| Formula | Symmetry | Theory | Remark | ΔH_mix relative to Sr2CoPdN (P4/mmm) and Ba2CoPdN (P4/mmm) [meV per atom] |
|---|---|---|---|---|
| orthorhombic Ba3Co2N2Pd2Sr | Fmmm, orthorhombic | DFT (PBEsol) | doubtful: the cell and its end members may not have kept one structure | 8.570 |